Computed values

RPBE//r²SCAN+rVV10 run on α-AlF3(01-12) at the hexacoordinated surface site, reaction Al* + 3 F* + PEt3(g) → Al vacancy + AlF3(PEt3)(g) at a top Al atom (originally bonded to 6 F), surface unit cell of 1.92 nm² (remark: not checked against measurements) finished: ΔE_overall per atom removed = 1.96 eV
r²SCAN+rVV10 run on six-coordinated surface site of GaF3(01-12), reaction Ga* + 3 F* + 3 CH3OH(g) → Ga vacancy + Ga(OCH3)3(g) + 3 HF(g) at a top Ga atom (originally bonded to 6 F), surface unit cell of 2.01 nm² (remark: this method missed its lab check on which materials etch) finished: ΔE_overall per atom removed = 5.48 eV
r²SCAN+rVV10 run on HfF4 (100) with one HfF4 unit added, reaction Hf* + 4 F* + 4 Zn(C2H5)2(g) → Hf(C2H5)4(g) + 4 ZnF(C2H5)(g) at the added Hf atom (originally bonded to 6 F), surface unit cell of 1.52 nm² (remark: this method missed its lab check on which materials etch) finished: ΔE_overall per atom removed = 6.99 eV
HSE06-D3(BJ)//r²SCAN+rVV10 run on m-ZrO2(-111) fluorinated to 18.0 F per nm², reaction Zr* + 4 F* + 4 HCOOH(g) → Zr vacancy + Zr(HCOO)4(g) + 4 HF(g) at a top Zr atom (originally bonded to 6 F; already out on the surface, 6.4 Å from its lattice site), with surface reconstruction, 1.33 nm² surface cell (remark: r2SCAN+rVV10 missed its lab check on which materials etch; the last uptake includes an O atom's return to its site; the surface has many rebuilt forms, and lower ones may exist; the surface is metastable, as it has a lower form) finished: ΔE_overall per atom removed = 3.35 eV
r²SCAN+rVV10 run on β-ZrF4(100) + 1 ZrF4 unit, reaction Zr* + 4 F* + 2 PEt3(g) → ZrF4(PEt3)2(g) at the added Zr atom (originally bonded to 6 F), surface unit cell of 1.54 nm² (remark: not checked against measurements) finished: ΔE_overall per atom removed = 0.18 eV
r²SCAN+rVV10 run on SnF4(001) surface, reaction Sn* + 4 F* + 3 CH3OH(g) → Sn vacancy + SnF(OCH3)3(g) + 3 HF(g) at a top Sn atom (originally bonded to 6 F), surface unit cell of 1.65 nm² (remark: this method missed its lab check on which materials etch) finished: ΔE_overall per atom removed = 5.41 eV